Computed values

At the PET-OMat-S (machine-learned potential) level, MnGaGe [P4/nmm, No. 129] (+1.5% shear deformation between [110] and [001]) shows an energy relative to the unstrained cell of 0.650 meV/atom and a shear stress of 0.905 GPa. According to r2SCAN, Pb2MgSnSe4 [P2/m] (+0.75% uniaxial strain along [010]) has an energy relative to the unstrained cell of 0.295 meV/atom and a uniaxial stress, positive in tension of 0.474 GPa.